First-principles data

- BaNiAuP (P4/nmm, tetragonal), (101) surface plane, 3.7 Å thick film: PBEsol CBM depth below vacuum 4.21 eV
- Mo2CuAl9 (P312, trigonal), neutral V(Al) (site 3 of 4), relative to the pure elements, supercell of 36 atoms: r²SCAN+SOC (remark: doubtful: it includes the strain energy of another functional's geometry) formation energy E_f 2.09 eV
- Si11C (P3m1), As substituting for Si (site 4 of 11), 2.27% As: r²SCAN N(E) within ~0.4 eV of E_F 0.104 states/eV per atom
- Ca2CoPt3Si4 (P-4m2, tetragonal), neutral Ca(i), supercell size: 30 atoms: r²SCAN+rVV10 (remark: doubtful) net spin magnetisation per cell 1.343 μ_B
- NbIr3 (Pm-3m), Mg substituting for Ir, 1 in 24: EV93 N(E) within ~0.4 eV of E_F 0.443 states/eV per atom
- GaSe (P-6m2), B substituting for Se (site 1 of 2), 1 in 16: r²SCAN+rVV10 largest on-site spin moment 0.066 μ_B
- ZrNb2VN4 (Pmm2, orthorhombic), Sb(Nb) (site 1 of 2), 25% Sb-doped: SCAN+rVV10 N(E) within ~0.4 eV of E_F 0.333 states/eV per atom
- Sr2YAgSe4 (P2/m, monoclinic): HSE06 Voigt–Reuss–Hill shear modulus 25.17 GPa, modulus of elasticity (Hill average) 65.04 GPa, ν_VRH 0.292, longitudinal acoustic velocity (polycrystalline average) 4.046 km s⁻¹, polycrystalline transverse sound velocity 2.194 km s⁻¹, θ_D from elastic constants 242.0 K
- Mn3Co4Al (I4/mmm, tetragonal): PBEsol+DMFT largest lasting magnetic moment of any d shell in the paramagnetic regime 3.248 μ_B, max. instantaneous d moment 3.467 μ_B
- La3Fe2B2N3 (I4/mmm, tetragonal), (100) surface plane, 3.6 Å thick film: HSE06 (remark: doubtful: it includes the strain energy of another functional's geometry) surface energy σ 1.16 J/m^2
- CdZn3S2Te2 (R3m): SOGGA calculated energy gap between occupied and unoccupied states 0.000 eV
- Ag3Cu7 (R-3m, rhombohedral), Mg(Ag) (next to 9 Ag and 3 Cu), 16.7% Mg-doped: GAM N(E) within ~0.4 eV of E_F 0.280 states/eV per atom
- CsReCl6 (R-3), (11-20) surface, 9.3 Å film: HSE06 CBM depth below vacuum 6.13 eV
- Ag2TeI4 (I4/m), (101) surface, 11.0 Å film: r²SCAN+rVV10 (remark: doubtful: it includes the strain energy of another functional's geometry) surface energy σ 0.16 J/m^2
- Ag3Al5 (P3m1, trigonal), Zn(Ag) (site 2 of 6), 5.56% Zn-doped: r²SCAN cell length a 2.893 Å, lattice constant c 36.04 Å, mean dopant-site bond length (CN = 12) 2.851 Å, volume change per atom -0.531 %
- MgCu5, film, in (110) orientation,, film thickness ~10 Å, {311}-oriented with respect to the parent cubic axes, Ag in place of the outermost Cu: PBEsol N(E) within ~0.2 eV of E_F 0.325 states/eV per atom